1. Zr3In (space group I4/mmm): DFT-r2SCAN unscreened plasma energy of free electrons 3.68 eV, least unscreened plasma energy over polarisations 2.37 eV, lowest plasmon 15.49 eV, sunlight absorbed by an opaque piece 41 %, daylight through a 10 nm film 19 %, width of hyperbolic range 0.00 eV
2. BaCaPdAl (space group No. 160): r²SCAN+rVV10 unscreened plasma energy of free electrons 3.50 eV, least unscreened plasma energy over polarisations 2.25 eV, lowest plasmon 8.20 eV, plasmonic quality −ε1/ε2 at 633 nm 1.4, sunlight absorbed by an opaque piece 35 %, daylight through a 10 nm film 54 %
3. Hf2Au6Ga (space group No. 12): DFT-r2SCAN unscreened plasma energy of free electrons 3.97 eV, least unscreened plasma energy over polarisations 3.12 eV, lowest plasmon 11.96 eV, sunlight absorbed by an opaque piece 44 %, daylight through a 10 nm film 23 %, width of hyperbolic range 0.00 eV
4. Ca2MgIr2Al (space group No. 72): DFT-r2SCAN unscreened plasma energy of free electrons 3.25 eV, least unscreened plasma energy over polarisations 2.43 eV, lowest plasmon 7.98 eV, plasmonic quality −ε1/ε2 at 633 nm 0.34, sunlight absorbed by an opaque piece 41 %, daylight through a 10 nm film 27 %
5. Sr2Rh2Cu15 (space group R-3m): DFT-r2SCAN unscreened plasma energy of free electrons 3.47 eV, least unscreened plasma energy over polarisations 3.12 eV, plasmonic quality −ε1/ε2 at 633 nm 0.40, sunlight absorbed by an opaque piece 33 %, daylight through a 10 nm film 24 %, width of hyperbolic range 0.00 eV
6. Zr2AsTe2 (space group No. 166): r²SCAN+rVV10 unscreened plasma energy of free electrons 3.57 eV, least unscreened plasma energy over polarisations 1.84 eV, lowest plasmon 17.67 eV, sunlight absorbed by an opaque piece 57 %, daylight through a 10 nm film 37 %, width of hyperbolic range 0.09 eV
7. LaPdAl (space group No. 189): DFT-r2SCAN unscreened plasma energy of free electrons 3.04 eV, least unscreened plasma energy over polarisations 2.57 eV, lowest plasmon 12.81 eV, plasmonic quality −ε1/ε2 at 633 nm 0.03, sunlight absorbed by an opaque piece 42 %, daylight through a 10 nm film 24 %
8. NbVAl2 (space group No. 139): DFT-r2SCAN unscreened plasma energy of free electrons 4.30 eV, least unscreened plasma energy over polarisations 3.03 eV, lowest plasmon 16.91 eV, plasmonic quality −ε1/ε2 at 633 nm 0.24, sunlight absorbed by an opaque piece 38 %, daylight through a 10 nm film 27 %
9. LaNiIrAs2 (space group No. 129): DFT-r2SCAN unscreened plasma energy of free electrons 4.05 eV, least unscreened plasma energy over polarisations 2.44 eV, lowest plasmon 16.59 eV, sunlight absorbed by an opaque piece 47 %, daylight through a 10 nm film 43 %, width of hyperbolic range 0.00 eV
10. Pd5BiSb (space group No. 123): DFT-r2SCAN unscreened plasma energy of free electrons 4.88 eV, least unscreened plasma energy over polarisations 4.62 eV, plasmonic quality −ε1/ε2 at 633 nm 0.42, sunlight absorbed by an opaque piece 39 %, daylight through a 10 nm film 29 %, width of hyperbolic range 0.00 eV
11. ScAu4Zn3 (space group No. 123): DFT-r2SCAN unscreened plasma energy of free electrons 6.81 eV, least unscreened plasma energy over polarisations 6.64 eV, lowest plasmon 11.70 eV, plasmonic quality −ε1/ε2 at 633 nm 0.70, sunlight absorbed by an opaque piece 27 %, daylight through a 10 nm film 28 %
12. Ca2TiIr3 (space group No. 194): DFT-r2SCAN unscreened plasma energy of free electrons 3.85 eV, least unscreened plasma energy over polarisations 3.57 eV, lowest plasmon 11.75 eV, sunlight absorbed by an opaque piece 42 %, daylight through a 10 nm film 22 %, width of hyperbolic range 0.00 eV
13. CaYNiO4 (space group No. 107): r²SCAN+U unscreened plasma energy of free electrons 2.11 eV, least unscreened plasma energy over polarisations 0.84 eV, lowest plasmon 1.90 eV, width of clear window above plasmon 0.00 eV, sunlight absorbed by an opaque piece 76 %, daylight through a 10 nm film 85 %
14. HgSn2As2 (space group R-3m): r²SCAN+rVV10 unscreened plasma energy of free electrons 5.51 eV, least unscreened plasma energy over polarisations 4.73 eV, lowest plasmon 13.86 eV, sunlight absorbed by an opaque piece 41 %, daylight through a 10 nm film 12 %, width of hyperbolic range 0.00 eV
15. Nd3B2N4 (space group No. 71): DFT-r2SCAN unscreened plasma energy of free electrons 2.88 eV, least unscreened plasma energy over polarisations 2.03 eV, lowest plasmon 13.05 eV, sunlight absorbed by an opaque piece 70 %, daylight through a 10 nm film 66 %, width of hyperbolic range 0.53 eV
16. Mg2HfTaN4 (space group No. 10): DFT-r2SCAN unscreened plasma energy of free electrons 4.28 eV, least unscreened plasma energy over polarisations 3.05 eV, lowest plasmon 1.88 eV, width of clear window above plasmon 1.17 eV, sunlight absorbed by an opaque piece 60 %, daylight through a 10 nm film 93 %